Task: estimate the DFT-r2SCAN result for the NbCoB<sub>2</sub> (001) surface [Pnma, orthorhombic] (terminated by B over Nb).
Answer: displacement of surface boron atoms away from the middle of the slab -0.09 Å

Task: estimate the DFT-r2SCAN result for the Ga<sub>2</sub>SnO<sub>4</sub> (010) surface [Ama2, orthorhombic] (terminated by a half-occupied layer of O over Sn).
Answer: displacement of surface oxygen atoms away from the middle of the slab -0.05 Å

Q: What does r²SCAN+U give for the Mg(VO)<sub>2</sub>(PO<sub>4</sub>)<sub>2</sub> (010) surface [P2<sub>1</sub>/c, monoclinic] (terminated by a half-occupied layer of O over V)?
A: The displacement of surface oxygen atoms away from the middle of the slab is 0.00 Å.

Q: What does DFT-r2SCAN give for the Sr<sub>2</sub>BiIrO<sub>6</sub> (111) surface [P2<sub>1</sub>/c, monoclinic] (terminated by O over O and 2 O)?
A: The displacement of surface oxygen atoms away from the middle of the slab is -0.49 Å.

Task: estimate the r²SCAN+rVV10 result for the (001) surface of strontium triarsenide (SrAs<sub>3</sub>) [C2/m, monoclinic] (terminated by Sr over As).
Answer: displacement of surface strontium atoms away from the middle of the slab -0.32 Å

Task: estimate the DFT-r2SCAN result for the (10-1) surface of BaN2 [C2/c] (ending in BaN2 over BaN2).
Answer: displacement of surface nitrogen atoms away from the middle of the slab 0.01 Å and displacement of surface barium atoms away from the middle of the slab -0.11 Å

Task: estimate the DFT-r2SCAN result for the beta′-MgAg (100) surface (terminated by a half-occupied layer of Ag over Mg).
Answer: displacement of surface silver atoms away from the middle of the slab -0.16 Å

Task: estimate the DFT-r2SCAN result for the (100) surface of Zn2AlO2N [Cmc21] (ending in ZnO over AlN).
Answer: displacement of surface oxygen atoms away from the middle of the slab -0.02 Å and displacement of surface zinc atoms away from the middle of the slab -0.22 Å

Task: estimate the DFT-r2SCAN result for the Sc<sub>2</sub>GeO<sub>5</sub> (110) surface [C2/c, monoclinic] (terminated by O over Ge).
Answer: displacement of surface oxygen atoms away from the middle of the slab -0.19 Å

Task: estimate the r²SCAN+rVV10 result for the C<sub>11</sub>H<sub>11</sub>NO<sub>5</sub>Zn (10-2) surface [P-1, triclinic] (terminated by H (out of COH<sub>2</sub>) over CH<sub>2</sub> (out of C<sub>5</sub>H<sub>3</sub>), a half-occupied layer of H, O (out of O<sub>2</sub>H), a half-occupied layer of H, OH (out of O<sub>2</sub>H), a half-occupied layer of H, N, C<sub>4</sub>H (out of C<sub>5</sub>H<sub>3</sub>), C, ZnCH, O, 3 C, COH (out of COH<sub>2</sub>) and H).
Answer: displacement of surface hydrogen atoms away from the middle of the slab 0.04 Å

Q: What does DFT-r2SCAN give for the Li<sub>5</sub>NBr<sub>2</sub> (001) surface [Immm, orthorhombic] (terminated by Br over 2 Li)?
A: The displacement of surface bromine atoms away from the middle of the slab is -0.05 Å.

Task: estimate the DFT-r2SCAN result for the (100) surface of lead sesquioxide (Pb<sub>2</sub>O<sub>3</sub>) [P2<sub>1</sub>/c, monoclinic] (terminated by Pb over O and O).
Answer: displacement of surface lead atoms away from the middle of the slab -0.15 Å

Task: estimate the DFT-r2SCAN result for the CaAg (110) surface [Cmcm, orthorhombic] (terminated by Ca over Ag).
Answer: displacement of surface calcium atoms away from the middle of the slab -0.19 Å

Q: What does DFT-r2SCAN give for the Na<sub>2</sub>Cu<sub>2</sub>Si<sub>4</sub>O<sub>11</sub> (010) surface [P-1, triclinic] (terminated by Na over O and Si)?
A: The displacement of surface sodium atoms away from the middle of the slab is 0.01 Å.

Task: estimate the DFT-r2SCAN result for the (11-1) surface of VSbO5 [C2/c] (ending in half a plane of Sb over O).
Answer: displacement of surface antimony atoms away from the middle of the slab -0.02 Å

Q: What does DFT-r2SCAN give for the KCuZrSe<sub>3</sub> (010) surface [Cmcm, orthorhombic] (terminated by a half-occupied layer of K over 2 Se)?
A: The displacement of surface potassium atoms away from the middle of the slab is -0.41 Å.

Task: estimate the r²SCAN+rVV10 result for the ZrP<sub>2</sub>S<sub>7</sub> (100) surface [Fddd, orthorhombic] (terminated by S over S and S).
Answer: displacement of surface sulfur atoms away from the middle of the slab -0.29 Å

Q: What does r²SCAN+rVV10 give for the (01-15) surface of Sb2TeSe2 [R-3m] (ending in Se over Sb2Te)?
A: The displacement of surface selenium atoms away from the middle of the slab is -0.09 Å.

Q: What does DFT-r2SCAN give for the C15 SrIr<sub>2</sub> (100) surface (terminated by a half-occupied layer of Ir over Sr)?
A: The displacement of surface iridium atoms away from the middle of the slab is -0.41 Å.

Task: estimate the DFT-r2SCAN result for the Pt<sub>4</sub>Zn<sub>3</sub>Al (101) surface [I4/mmm, tetragonal] (terminated by a half-occupied layer of Zn over Pt, Zn, Pt and Al).
Answer: displacement of surface zinc atoms away from the middle of the slab -0.10 Å

Task: estimate the r²SCAN+rVV10 result for the (001) surface of Na(H<sub>3</sub>PO<sub>4</sub>)(HSO<sub>4</sub>) [P2<sub>1</sub>, monoclinic] (terminated by H over O, O and P).
Answer: displacement of surface hydrogen atoms away from the middle of the slab -0.19 Å

Task: estimate the DFT-r2SCAN result for the Mg<sub>2</sub>Ir<sub>2</sub>Ge (001) surface [Immm, orthorhombic] (terminated by Mg over Ir<sub>2</sub>Ge).
Answer: displacement of surface magnesium atoms away from the middle of the slab -0.25 Å

Q: What does r²SCAN+rVV10 give for the La<sub>3</sub>MgBi<sub>5</sub> (0001) surface [P6<sub>3</sub>/mcm, hexagonal] (terminated by a half-occupied layer of MgBi<sub>2</sub> over La<sub>3</sub>Bi<sub>3</sub>)?
A: The displacement of surface magnesium atoms away from the middle of the slab is -0.28 Å and the displacement of surface bismuth atoms away from the middle of the slab is -0.16 Å.

Q: What does r²SCAN+rVV10 give for the ordered CdTe<sub>0.5</sub>Se<sub>0.5</sub> (001) surface [I-42d, tetragonal] (terminated by a half-occupied layer of Cd over TeSe)?
A: The displacement of surface cadmium atoms away from the middle of the slab is -1.41 Å.

Q: What does r²SCAN+U give for the (10-17) surface of Ba2La2NiTe2O12 [R-3] (ending in half a plane of O over O)?
A: The displacement of surface oxygen atoms away from the middle of the slab is -0.18 Å.

Q: What does r²SCAN+rVV10 give for the AgIn<sub>2</sub>AsS<sub>2</sub> (116) surface [I-4m2, tetragonal] (terminated by AgIn<sub>2</sub>AsS<sub>2</sub> over AgIn<sub>2</sub>AsS<sub>2</sub>)?
A: The displacement of surface indium atoms away from the middle of the slab is -0.50 Å, the displacement of surface silver atoms away from the middle of the slab is -0.58 Å and the displacement of surface arsenic atoms away from the middle of the slab is 0.34 Å.

Task: estimate the DFT-r2SCAN result for the (102) surface of NbVO5 [P4/nmm] (ending in O (out of VO3) over O, half a plane of O, Nb, VO3, O, VO2 (out of VO3) and Nb).
Answer: displacement of surface oxygen atoms away from the middle of the slab 0.05 Å

Q: What does r²SCAN+rVV10 give for the olivine-type Ca<sub>2</sub>GeS<sub>4</sub> (100) surface (terminated by Ca over 2 S)?
A: The displacement of surface calcium atoms away from the middle of the slab is -1.28 Å.

Task: estimate the DFT-r2SCAN result for the Zr<sub>5</sub>AlPb<sub>3</sub> (10-11) surface [P6<sub>3</sub>/mcm, hexagonal] (terminated by a half-occupied layer of Zr<sub>2</sub>Al over Pb).
Answer: displacement of surface zirconium atoms away from the middle of the slab -0.38 Å and displacement of surface aluminum atoms away from the middle of the slab -0.03 Å

Task: estimate the DFT-r2SCAN result for the Lu<sub>3</sub>Cu<sub>4</sub>Si<sub>4</sub> (100) surface [Immm, orthorhombic] (terminated by Lu<sub>3</sub>Cu<sub>4</sub>Si<sub>4</sub> over Lu<sub>3</sub>Cu<sub>4</sub>Si<sub>4</sub>).
Answer: displacement of surface lutetium atoms away from the middle of the slab 0.00 Å, displacement of surface silicon atoms away from the middle of the slab 0.08 Å and displacement of surface copper atoms away from the middle of the slab -0.15 Å

Task: estimate the r²SCAN+rVV10 result for the NbS<sub>4</sub> (11-1) surface [C2/c, monoclinic] (terminated by 3 S over S).
Answer: displacement of surface sulfur atoms away from the middle of the slab 0.00 Å

Q: What does DFT-r2SCAN give for the ordered In<sub>0.5</sub>Al<sub>0.5</sub>N (110) surface [Pmc2<sub>1</sub>, orthorhombic] (terminated by InAlN<sub>2</sub> over InAlN<sub>2</sub>)?
A: The displacement of surface aluminum atoms away from the middle of the slab is -0.37 Å and the displacement of surface indium atoms away from the middle of the slab is -0.12 Å.